* α-cristobalite SiO2(101) with 4.9 single silanols per nm², etch step (*NH)SiF(CH3)2 + HF(g) + NH3(g) → *NH2 + NH3(g) + SiF2(CH3)2(g) (HF breaking the last Si-N back bond, with NH3 as the proton's relay), 1.63 nm² cell: transition-state theory on HSE06-D3(BJ)//r²SCAN+rVV10 (remark: r2SCAN+rVV10 missed its lab check on barriers; a higher saddle may lie on the way; a proton is already shared or passed in the adsorbed state; the products lie above the transition state) base-10 logarithm of the first-order rate constant in s⁻¹ for reaction of the adsorbed reactant at 25 °C 1.5, base-10 logarithm of the first-order rate constant in s⁻¹ for reaction of the adsorbed reactant at 250 °C 6.8, base-10 logarithm of the first-order rate constant in s⁻¹ for reaction of the adsorbed reactant at 600 °C 9.6
* H/Si(100)-(2×1) with one H at each end of every dimer, reaction Si-H* + TaF5 → Si-TaF4* + HF (ligand exchange on a hydrogen-ended surface), periodic cell with a 1.18 nm² cross section: transition-state theory on HSE06-D3(BJ)//r²SCAN+rVV10 with a ωB97M-V cluster correction (remark: not checked against measurements) log10 of the first-order rate constant in s⁻¹ for barrier crossing from the adsorbed state at 300 °C -3.3, log10 of the first-order rate constant in s⁻¹ for barrier crossing from the adsorbed state at 400 °C -0.8